Computed values

With rev-vdW-DF2, we obtain for a neutral Pd-on-Sb antisite (10-fold site) in Sr3Pd4Sb4 in Pmmm (33-atom cell) a density of states N(E) averaged over approximately EF ± 0.4 eV of 0.381 states/eV per atom.
With GGA-PBEsol, we obtain for substitutional silver on the platinum site (14-fold site) in CaSc2Pt3 in P4/mmm (1 of 12 replaced) (remark: doubtful) a substitutional energy of 1.59 eV.
Calculations on substitutional chromium on the niobium site in NbS in P3m1 (1 of 18 replaced) with HSE06 hybrid DFT yield a density of states N(E) averaged over approximately EF ± 0.4 eV of 0.457 states/eV per atom, a spin polarization ratio near the Fermi energy of -3.61 %, a total magnetic moment per cell of 3.732 Bohr magnetons and a largest single-site spin moment (m_max) of 3.710 Bohr magnetons.
Calculations on the (110) surface of AgCu5Zn4 in P4/mmm (thickness t = 8.3 Å) with GAM (remark: doubtful: the cells may differ in a second way, such as a distortion that only some of them made, so their differences needn't come from the stated change) yield a density of states N(E) averaged over approximately EF ± 0.2 eV of 0.333 states/eV per atom.